Computed values

formula  symmetry  case  functional  remark  result
amorphous In-Ga-Zn oxide (In:Ga:Zn = 1:1:2)  -  Zn atom (bonded to 4 O; 3.22 Å from the defect) at an O vacancy holding one H (charge -1; as H on metal; the missing O was bonded to 1 In, 1 Ga and 2 Zn; nearest metals In at 1.7 Å, In at 2.1 Å, Zn at 2.2 Å, Ga at 2.7 Å and Zn at 3.2 Å)  DFT (r2SCAN)  such values missed their lab check; a learned potential made the glass; metals trap two of the electrons, and in HSE06 such forms are almost never as stable as charge +1; includes a lasting rearrangement of the glass  ⁶⁷Zn NMR quadrupolar coupling parameter C_Q 13.8 MHz; quadrupolar asymmetry 0.28
rhodium aluminide (RhAl)  #221  cobalt on the rhodium site  PBEsol + defect scattering theory  not checked against measurements; it's magnetic in only some functionals  dilute-limit defect resistivity per at.% 0.943 μΩ cm per at.%
surface-hydroxylated (0001) α-Al2O3 (areal density of bridging OH = 15.3 nm⁻²)  -  Ta atom (in C8H24N4Ta; bonded to 4 N, and to O of the surface) of the adsorbed product of the step O-H* + Ta(NMe2)5 → O-Ta(NMe2)4* + HNMe2, surface coverage 0.73 nm⁻²  r2SCAN on r2SCAN+rVV10 geometries  the product may have lower forms  ground-state q_Bader(Ta) 2.62 e; Bader charge of Ta with the core hole (hole charge included) 2.36 e; gain in QTAIM electron population of the adsorbate due to the core hole (exaggerates the charge transfer) 0.29
TS for inward diffusion of O at Si-terminated IrSi(011)  -  axes b < a < c, 1.3 O atoms/nm², between its most stable site up to 2.15 Å deep and that 2.15 to 4.3 Å deep  rev-vdW-DF2  -  height of O relative to the top atomic plane of the clean surface -2.91 Å; minimum O–Si interatomic distance 1.75 Å; minimum O–Ir interatomic distance 2.06 Å; Bader charge on O -1.47 e
inward migration of atomic oxygen at the (111) surface of platinum  -  oxygen coverage 2.1 nm⁻², from the most favorable site on the surface to the most favorable one at most 2.15 Å beneath it  BEEF-vdW on rescaled rev-vdW-DF2 geometries  -  effective barrier for the overall process, ZPE not included 3.12 eV
an isolated pair of neutral Ni and Ag atoms  -  lowest electronic state found, head-on collision, by centre-of-mass energy  scalar-relativistic Hartree-Fock  not checked against measurements  closest-approach distance at 1000 eV 0.610 Å; closest-approach distance at 3000 eV 0.4391 Å
gas-phase dissociative ionization e⁻ + Ni(CO)(CNMe) → Ni(CNMe) + CO⁺ + 2 e⁻  -  CNMe: methyl isocyanide  CCSD(T)//ωB97X-D3(BJ)  not checked against measurements; some of this molecule's thresholds have a large triples correction  thermochemical onset at 0 K 16.16 eV
AlEt3 adsorbed on bare Ir(111)  -  0.98 intact molecules per nm²  r2SCAN+rVV10  partly dissociated, with a bond stretched by over 18%  total Bader charge summed over the adsorbate atoms, net of nuclear charge 1.01 e; adsorbate-induced work-function shift, Δφ -1.16 eV
Mo(110) (clean surface)  -  C atom (bonded to 3 C and Ru; C-C 1.43 to 1.50 Å, C-Ru 2.16 Å) of intact adsorbed (2,4-dimethylpentadienyl)(ethylcyclopentadienyl)ruthenium, surface coverage 0.89 nm⁻²  r2SCAN on r2SCAN+rVV10 geometries  partly dissociated, with a bond stretched by over 18%  ground-state q_Bader(C) -0.08 e; Bader charge of C with the core hole (hole charge included) -1.21 e; gain in QTAIM electron population of the adsorbate due to the core hole (exaggerates the charge transfer) 0.87
trimethylchlorosilane (TMCS) adsorbed on clean Cu(111)  -  1.14 intact molecules per nm²  RPA@PBEsol//r2SCAN+rVV10  not checked against measurements  E_ad (negative values indicate attraction to the surface) -0.27 eV
gaseous MoF3Cl  -  name: chlorotrifluoromolybdenum  binary-encounter-Bethe (BEB) theory on Hartree-Fock orbitals with an ωB97M-V threshold  not checked against measurements; Hartree-Fock's electronic state may differ from DFT's  total electron impact ionisation cross-section at 10 eV 0.0202 Å²; total electron impact ionisation cross-section at 12 eV 0.234 Å²; total electron impact ionisation cross-section at 15 eV 0.660 Å²; total electron impact ionisation cross-section at 20 eV 2.02 Å²; total electron impact ionisation cross-section at 30 eV 4.95 Å²; total electron impact ionisation cross-section at 50 eV 7.87 Å²
monoclinic zirconium(IV) oxide  #14  molybdenum on the zirconium site, total spin moment of 1 μB in the +1 charge state and 2 μB in the 0 charge state  HISS  this method missed its lab check  ε(+1/0) − E_v 2.94 eV; E_c − ε(+1/0) 3.20 eV
cubic scandium sesquioxide  #206  sulfur on the oxygen site  DD-RSH-CAM  an unsure finite-size correction; the host's gap may be too wide  ε(+6/+4) − E_v 1.92 eV; E_c − ε(+6/+4) 5.36 eV
OH-terminated amorphous SiO2 (4.1 OH nm⁻²)  -  Hf atom (in C8H20HfN2; bonded to 2 N, and to 2 O of the surface) of the adsorbed product of the step O-H* + O-Hf(NEt2)3* → (O)2Hf(NEt2)2* + HNEt2 (earlier: Hf(NEt2)4 binds at O-H and loses NEt2 as HNEt2), surface coverage 0.69 nm⁻²  HSE06 ΔSCF on r2SCAN+rVV10 geometries  its lab check passed, but had no case like this; one small patch, and a learned potential made the glass; the surface is metastable, as it has a lower form; its calibration, in a metal, may not carry over; the product may have lower forms; less sure for a transition metal in a compound  Hf 4f7/2 core ionization energy (relative to the vacuum level of the surface with no adsorbate, calibrated using one experimental peak) 21.02 eV
amorphous InGaZnO4 (cooled at 270 K/ps)  -  O atom (neighbours Ga at 1.83 Å (which has 4 O), Ga at 1.93 Å (5 O), Zn at 1.95 Å (4 O)), defect-free, quenched sample 4, 1 eV broadening, energy scale calibrated to ZnO's measured peak  r2SCAN with a full core hole  not checked against measurements; a learned potential made the glass  O K-edge XANES peak cross-section (only peak) 1.32 Mb
single Ge impurity atom in fluorosilicate glass (FSG) (SiOF) with 7% F  -  q = 0, average of the lowest-energy sites of the cells  DFT (r2SCAN)  this method missed its lab check; the glass is a bond-switching model  distance from Ge to its nearest neighbor 1.81 Å